[HSE06] c-Si, point defect Ir_i, charge 0, spin 1/2, about Cs symmetry, nucleus: Si with 4 Si at 2.36 to 2.37 Å, 5.95 Å from the atom with the most spin, mean of 2 alike (remark: the isotropic part lacks core polarization): ²⁹Si a_iso = -10.6 MHz, ²⁹Si anisotropic HFCC A_aniso (A∥ = A_iso + 2A_aniso) = -1.99 MHz